Computed values

An In atom (bonded to 5 O; 2.69 Å from the defect) at interstitial H (charge +1; as a hydroxyl; nearest metals Ga at 2.5 Å, In at 2.7 Å, In at 2.8 Å, Ga at 3.1 Å and In at 3.1 Å) in glassy InGaZnO₄ was studied in DFT (r2SCAN) (remark: such values missed their lab check, which had only other elements; a learned potential made the glass), where its QCC C_Q for In-115 equals -149 MHz and its EFG asymmetry parameter η equals 0.85. H2 adsorbed on amorphous SiO₂ (4.1 OH/nm²) after the reaction Mo(CO)₆ → Mo(CO)₅* + CO (1.45 nm² periodic slab model) was studied in transition-state theory on optB88-vdW//r2SCAN+rVV10 (remark: not checked against measurements; one patch of a glass that a learned potential made; the slab has a lower form), where its Arrhenius activation energy Ea,des for desorption of the intact molecule, T = 250 °C equals 0.01 eV, its log10[k_des,mol (s⁻¹)] at 150 °C equals 11.2, its log10[k_des,mol (s⁻¹)] at 250 °C equals 11.2, its log10[k_des,mol (s⁻¹)] at 350 °C equals 11.2 and its log10[k_des,mol (s⁻¹)] at 450 °C equals 11.2. the gas-phase dissociation TaO2 → TaO + O was studied in ωB97M-V//ωB97X-D3(BJ) (remark: not checked against measurements), where its bond dissociation energy at 0 K equals 6.51 eV. Within DFT (r2SCAN), sulfur interstitial migration in wurtzite AlN [P6₃mc, No. 186] (path: the lowest for long-range travel within one plane, charge -2) (remark: depends on the cell's size; a rival form or path lies close; not checked against measurements) is found to have a lowest eigenvalue of the saddle-point elastic dipole tensor relative to the orientation-averaged ground state (positive for lattice expansion) of -3.3 eV, a ΔP2 (ΔP1 ≤ ΔP2 ≤ ΔP3), principal values of the saddle-point elastic dipole minus the orientation-averaged ground-state dipole, positive = expansive of 2.4 eV and a max. principal value of the migration dipole tensor, transition state minus orientational average of the ground state (> 0 for expansion) of 22.3 eV.